Simulation summary

- monoclinic zirconia (space group P21/c), N–Sr defect pair (N_O–Sr_Zr), charge +3, at a 3-fold site of O, C1 symmetry, local vibrational mode: the 2nd highest of 2, an asymmetric O-N-O stretch: HSE06 at r2SCAN's lattice (remark: its lab check passed, but had no case like this) vibrational frequency in the harmonic approximation 1351 cm⁻¹
- gas-phase reaction CpRh(CO)2 + CH3SH → Rh(CH3S)(CO)2 + C5H6: transition-state theory with Eckart tunneling on ωB97M-V//ωB97X-D3(BJ) (remark: this method missed its lab check on rates; part of the path wasn't followed, so the barrier may be higher) log10 of the reaction efficiency k/k_coll at 100 °C in the high-pressure limit -16.8, log10 of the reaction efficiency k/k_coll at 200 °C in the high-pressure limit -14.5, log10 of the reaction efficiency k/k_coll at 300 °C in the high-pressure limit -12.9, log10 of the reaction efficiency k/k_coll at 400 °C in the high-pressure limit -11.8
- bare Ru(0001), gain peak (mostly the C-O stretch of O bonded to C and Ru) in the infrared difference spectrum (after less before, reacting groups only, field normal to the surface, 20 cm-1 line width) of the step CoCp(CO)2 → Co(C5H5)(CO)* + CO*, 1.0 nm² cell: r2SCAN+rVV10 (remark: not checked against measurements; the product may have lower forms) integrated absorption intensity A gained per cell, as for one IR line of equal height 14 km/mol
- polar orthorhombic (Pca21) Hf0.5Zr0.5O2 with Ge on 6.25% of the cation sites and Ce on 6.25% of the cation sites, stress-free, one quasi-random Hf14Zr14Ge2Ce2O64 cell, uniform polarization reversal with oxygen crossing the cation planes, through Pbcm: r2SCAN+rVV10 (remark: this method missed its lab check; real films switch at far lower fields) intrinsic coercive field from the maximum slope of the switching path, forward 18.0 MV/cm, Ec (intrinsic, max. path slope, backward) 17.0 MV/cm
- bare Ge(100), with buckled dimers (p(2×2)), C atom (in C8H13Pt; bonded to H, 2 C and Pt; one of 4 alike) of reacted Pt(MeCp)Me3 (split into C8H13Pt (on Ge) and CH3 (on Ge)), coverage 0.78 per nm²: HSE06 ΔSCF on r2SCAN+rVV10 geometries (remark: not checked against measurements; other products may be lower) core-level C 1s binding-energy shift (relative to C bonded to H, 2 C and Pt in gaseous Pt(MeCp)Me3, a mean over 4 such atoms) -0.76 eV
- chlorine loss from adsorbed Si2Cl6 (Si2Cl6* → SiCl2SiCl3* + Cl*) on the Ni/Si-terminated NiSi(010) slab with bulk axes b < a < c: harmonic transition-state theory on rev-vdW-DF2 (remark: this method missed its lab check on barriers; DFT didn't follow the whole path) decadic logarithm of the forward rate coefficient in s⁻¹ at 200 °C 9.5, decadic logarithm of the forward rate coefficient in s⁻¹ at 300 °C 9.9, decadic logarithm of the forward rate coefficient in s⁻¹ at 400 °C 10.3, common logarithm of the rate constant of the back reaction in s⁻¹ per site, at 300 °C and unit coverages -2.7, log10 of the probability of reaction per surface impingement from the gas at 300 °C -2.7
- β-Si3N4(10-10) with 4.5 NH2 and 4.5 NH per nm², band of the rock of CH3 bonded to Si (mixed with the antisymmetric Si-C stretch of CH3 bonded to Si; motion of the slab's own bonds; the 3rd highest in wavenumber of 3 such; 2 modes per cell) at the reacting site after the step N-H* + SiMe3(NMe2) → N-SiMe3* + HNMe2, 1.3 nm² cell: HSE06-D3(BJ) (remark: not checked against measurements; the product may have lower forms; less sure, as it couples to atoms that were held) IR intensity per cell from the dynamic dipole normal to the surface 1.1 km/mol
- a Si vacancy with added H near the interface of Si3N4 on Si(001), 1.2 Å into the Si from interface 1: HISS (remark: one site in one model; includes a wider rearrangement of the stack; the carrier is trapped on other atoms nearby; not checked against measurements) H binding energy at fixed charge state q = -1 (free-atom reference, positive = bound) 4.14 eV, H binding energy at fixed charge state q = -2 (free-atom reference, positive = bound) 1.38 eV, binding energy relative to an isolated H atom with the Fermi level at Si midgap (positive = bound) 4.14 eV, binding energy relative to an isolated H atom with the Fermi level at the Si conduction band minimum (positive = bound) 4.10 eV
- EtSH adsorbed on bare TiC(100), coverage 0.82 per nm², intact: r2SCAN+rVV10 (remark: at best metastable, as a reacted form is lower in r2SCAN+rVV10) net Bader charge of the adsorbate 0.00 e, Δφ upon adsorption -0.57 eV
- HZO (HfZrO4) (space group Pc), Au-for-Hf substitution (Au_Hf), net spin 1 μB at charge 0 and 0 μB at charge -1: hybrid DFT (HSE06) (remark: the host also self-traps holes; such barriers missed their lab check, and real ones can be far lower) hole capture barrier Eb (classical, CCD, initial charge state q = -1) 0.05 eV, Marcus hole-capture barrier, q = -1 0.03 eV
- α-cristobalite SiO2(101) with 4.9 single silanols per nm², C atom (in C4H10AlO3; bonded to 2 H, C and Al; one of 2 alike) of the adsorbed product of the step O-AlEt2* + O3 → O-AlEt(CH2CH2-OOOH)* (earlier: AlEt3 monomer binds at O-H and loses Et as C2H6), coverage 0.61 per nm²: r2SCAN on r2SCAN+rVV10 geometries (remark: the product may have lower forms) C Bader charge (ground state) -0.61 e, q_Bader(C) with the core hole (hole charge included) -1.30 e, adsorbate's uptake of Bader electrons in response to core ionisation (overstates the charge transfer) 0.09, spread of the C 1s initial-state shifts across like atoms (highest minus lowest) 0.08 eV
- aqueous cleavage of the In-O bond of In(OH)2(H2O)-OSn(OH)3 (a cluster model of an oxide of In, Ga, Zn or Sn, such as IGZO or ITO) by HF with H3O⁺, 3 further explicit waters, etchant at 1 mol/L, its parts already together, a path on which the metal first binds the new group: ωB97M-V/C-PCM//B3LYP-D4 (remark: this method missed its lab check; the metal has fewer neighbors than in many solids, so may react far more easily than its film; the metal may hold too few waters; ωB97M-V's barriers on metals are below measured ones; forms with a further bridge, which can be much lower, were left out) ΔG‡(25 °C, largest rise from reactants or any earlier minimum) 41.7 kJ mol⁻¹, log10(k_Eyring/s⁻¹) per bond at 25 °C with 1 mol/L pre-associated etchant 5.5
- zinc-blende InP (space group F-43m), Ga on P's site, charge -1, spin 1/2, about C1 symmetry, nucleus: P with 4 In at 2.55 to 2.62 Å, 4.09 Å from the atom with the most spin: r2SCAN on HSE06 geometries (remark: the isotropic part lacks core polarization) isotropic hfcc a(³¹P) 88.2 MHz, b(³¹P) (A∥ = a + 2b) 18.7 MHz
- beta-gallium oxide, In–O defect pair (In_Ga–O_i), charge -1, spin 1/2, on the Ga site with 6 O at a mean 2.00 Å, about C1 symmetry, nucleus: Ga with 5 O at 1.85 to 2.10 Å, 2.1 Å from the atom with the most spin, mean of 2 alike: hybrid DFT (HSE06) (remark: this charge is never the stable one; the isotropic part lacks core polarization) isotropic hyperfine parameter a(⁶⁹Ga) -78.1 MHz, ⁶⁹Ga anisotropic hyperfine parameter b (A∥ = a + 2b) -1.62 MHz
- gallium zinc oxide (amorphous, 1 Ga per 1 Zn), O atom (bonded to 1 Ga and 2 Zn; 2.75 Å from the defect) at an O vacancy (charge +2; the missing O was bonded to 1 Ga and 2 Zn; nearest metals Zn at 1.9 Å, Ga at 2.4 Å, Zn at 2.4 Å, Ga at 2.7 Å and Zn at 2.8 Å): DFT (r2SCAN) (remark: such values missed their lab check; a learned potential made the glass) ¹⁷O C_Q 5.15 MHz, EFG asymmetry parameter η 0.40
- Na/Y co-doped zinc-blende ZnO (4.17% Na and 4.17% Y, as fractions of cation sites), stress-free, one quasi-random Zn44Na2Y2O48 cell: HSE06 on r2SCAN+rVV10 geometries (remark: not checked against measurements) VBO vs. wurtzite phase, anion-site alignment 0.39 eV, ΔEc relative to wurtzite (anion-aligned) -0.14 eV